First-principles data

When SrAl2TiO6 (R32) (at 12 GPa) is calculated with rigid-ion Morse (force field), the average volume per atom is 9.9 A^3/atom.

When Pb4HgPd (I422, no. 97) (-1% uniaxial strain along [001]) is calculated with optB88-vdW, the average volume per atom is 27.1 A^3/atom.

When W2SO9 (Cmmm) is calculated with SevenNet-0 (machine-learned potential), the average volume per atom is 13.7 A^3/atom.

When AlAs (Pa-3) is calculated with mBJ, the calculated min. direct gap is 1.041 eV. In experiments on AlAs (phase not stated), the smallest direct gap is 3.13 eV (4 K).